Simulation summary

Crystal  Space group  Theory  Lowest optical phonon frequency at Γ (imaginary shown as negative) [cm^-1]
CaGeS2  R-3m  DFT-PBEsol  71.97
CGe4Pb3Sn2  Imm2  PET-OMAD-S (machine-learned potential)  22.32